| Formula | System | Theory | Remark | Result |
|---|---|---|---|---|
| pair of neutral W and Os atoms in vacuum | state: lowest found, ratio: interaction energy / unscreened nuclear repulsion energy | scalar-relativistic r2SCAN | not checked against measurements; lacks spin-orbit coupling, which matters here | screening function (1.1 Å apart) 0.00223; screening function (1.2 Å apart) 0.00144; screening function (1.3 Å apart) 0.000908; screening function (1.4 Å apart) 0.000540; screening function (1.5 Å apart) 0.000291; screening function (1.6 Å apart) 0.000126 |
| glassy InGaZnO4 | O atom (bonded to 1 Ga and 3 Zn; 2.74 Å from the defect) at an O vacancy holding one H (charge +1; as H on metal; the missing O was bonded to 2 In and 2 Zn; nearest metals Zn at 1.9 Å, In at 2.0 Å, In at 2.4 Å, Zn at 2.5 Å and Zn at 3.8 Å) | LAK on r2SCAN geometries | such values missed their lab check; a learned potential made the glass; the sign means little, as η is near 1 | quadrupole coupling C_Q of ¹⁷O 3.44 MHz |
| amorphous In-Ga-Zn oxide (In:Ga:Zn = 1:3:2) | O vacancy (charge +1) | LAK on r2SCAN geometries | not checked against measurements; a learned potential made the glass; such forms are almost never the stable ones; some sites may ionize in a larger cell | standard deviation of the whole ESR pattern from In, Ga and H hyperfine splittings (mean over 35 sites) 148.6 mT; standard deviation of the whole ESR pattern from In, Ga and H hyperfine splittings (lowest of 35 sites) 33.5 mT; standard deviation of the whole ESR pattern from In, Ga and H hyperfine splittings (highest of 35 sites) 486.4 mT; scatter (1σ) of the standard deviation of the whole ESR pattern from In, Ga and H hyperfine splittings (over 35 sites) 135.5 mT |
| dissociative electron ionisation of an isolated GeH(NH2)2 molecule giving neutral Ge(NH2)2, H⁺ and 2 outgoing electrons | - | r2SCAN-D4//ωB97X-D3(BJ) | not checked against measurements | thermochemical threshold energy at 0 K 14.91 eV |
| amorphous SiO2 with 4.1×10¹⁴ OH/cm² | reaction [C2H3O2]* + Mo(C6H6)2 → [C2H3O2]Mo(C6H6)* + C6H6 at a full inhibitor layer of acetic acid (bound by AcOH + OH* → C2H3O2* + H2O; 3.4 per nm²), less one molecule per cell,, 1.45 nm² surface unit cell | rev-vdW-DF2//r2SCAN+rVV10 | not checked against measurements; from a constrained structure, not a true saddle; one patch of a glass that a learned potential made; the slab has a lower form | activation barrier (from the adsorbed state) 1.71 eV |
| Cu2O(100) with bridging OH at an areal density of 5.6/nm², standing in for copper's native oxide | reaction [C4H9O3P]H* + HfCl4 → [C4H9O3P]HfCl3* + HCl at a full inhibitor layer of butylphosphonic acid (bound by BuPO3H2 + OH* → PC4H10O3* + H2O; 5.6 per nm²), less one molecule per cell,, 1.43 nm² surface unit cell | HSE06-D3(BJ)//r2SCAN+rVV10 | not checked against measurements; from a constrained structure, not a true saddle; the reference layer relaxed to a lower form | transition-state energy (relative to the separated reactants) 1.02 eV; activation barrier (from the adsorbed state) 1.62 eV |
| gas-phase DEA pathway of W(CO)3 with W(CO)2⁻ as the ionic fragment and CO as the neutral fragment | - | ωB97M-V//ωB97X-D3(BJ) | not checked against measurements; spin-contaminated | thermochemical threshold energy at 0 K 1.03 eV |
| gas-phase dissociation TiCl2(OEt) → TiCl2 + OEt | - | ωB97M-V//ωB97X-D3(BJ) | not checked against measurements; unsure, as CCSD(T) disagrees; a structure keeps a stray imaginary mode | bond dissociation energy at 0 K 4.41 eV |
| NH2/NH-terminated a-Si3N4 (4.3 NH2 nm⁻², 4.3 NH nm⁻²) | etch step (*N)3Si(NH2) + H2O(g) → (*N)2Si(NH2)(OH) + *NH (H2O breaking the Si-N back bond), four-coordinate Si site, Si-N = 1.72/1.75/1.77/1.77 Å in the initial state, 1.77 Å bond dissociates, 1.16 nm² periodic cell | transition-state theory on RPBE//r2SCAN+rVV10 | r2SCAN+rVV10 missed its lab check on barriers; a lower path may exist; its edge-sharing tetrahedra may be unusually reactive; one patch of a glass that a learned potential made; one site of one small amorphous model; the surface is metastable, as it has a lower form | log10 of the rate of crossing the barrier in s⁻¹ (from the gas at 1 Torr, per free site, 25 °C) -36.4; log10 of the rate of crossing the barrier in s⁻¹ (from the gas at 1 Torr, per free site, 250 °C) -20.2; log10 of the rate of crossing the barrier in s⁻¹ (from the gas at 1 Torr, per free site, 600 °C) -11.5; log10 of the rate constant of crossing the barrier in s⁻¹ (from the adsorbed state, 25 °C) -27.8 |
| bare (0001) surface of α-Al2O3 | surface Al atom (bonded to 6 O; 1.3 Å below the surface's top heavy atom; one of 7 alike) | r2SCAN on r2SCAN+rVV10 geometries | - | Bader charge of Al (ground state) 2.52 e; Bader charge of Al (with the core hole, counting its charge) 2.98 e |
| zinc-blende Si0.5Ge0.5 | V(Ge)-V(Si) associate, an ordered alloy, charge +1, spin 1/2, about Cs symmetry, nucleus: Si with 3 Ge at 2.39 to 2.40 Å, with the most spin | PBEsol on HSE06 geometries | the isotropic part lacks core polarization | isotropic ²⁹Si hyperfine coupling a -181 MHz; axial ²⁹Si hyperfine coupling b (A∥ = a + 2b) -28.1 MHz |
| elemental silicon | Se(Si)-Cl(i) associate, charge +1, Cs symmetry, local vibrational mode: the only one, mainly a stretch of Si-Cl | r2SCAN meta-GGA | - | share of the mode's kinetic energy (on the defect's Cl) 0.46; share of the mode's kinetic energy (on a Si 2.05 Å from the defect's Cl) 0.43; angle of the motion from a ⟨111⟩ direction (for the defect's Cl) 7 degrees |
| loss of O⁻ from SeOCl2 on gas-phase electron attachment to leave neutral SeCl2 | - | PBE0-D3(BJ)//ωB97X-D3(BJ) | not checked against measurements | thermochemical threshold energy at 0 K 2.28 eV |
| S_Si defect 3.5 Å beneath the Ni-terminated (100) surface of δ-Ni2Si | indexed with b < a < c | RPBE on rescaled rev-vdW-DF2 geometries | the same calculation in rev-vdW-DF2 missed its lab check on pure metals; the clean slab may be magnetic | substitution energy (S taken from gaseous H2S minus H2, Si returned to solid Si) 2.05 eV |
| amorphous indium-zinc oxide (1:1 In:Zn) | O atom (neighbours Zn at 1.85 Å (which has 3 O), In at 2.09 Å (5 O), Zn at 2.10 Å (4 O), Zn at 2.22 Å (4 O); 2.76 Å from the defect) at an O vacancy (charge 0; the missing O was bonded to 2 In and 3 Zn; nearest metals Zn at 1.7 Å, In at 2.0 Å, Zn at 2.2 Å, Zn at 2.6 Å and In at 2.6 Å), 1 eV broadening, energies calibrated against the measured ZnO peak | r2SCAN with a full core hole | not checked against measurements; a learned potential made the glass | peak cross-section of the O K-edge absorption (1st of 3 peaks) 0.99 Mb; peak cross-section of the O K-edge absorption (2nd of 3 peaks) 0.75 Mb; peak cross-section of the O K-edge absorption (3rd of 3 peaks) 0.43 Mb |
| gaseous Se(iPr)2 | name: diisopropylselenium | B2GP-PLYP-D3(BJ)//ωB97X-D3(BJ) | - | vertical ionization energy 7.91 eV |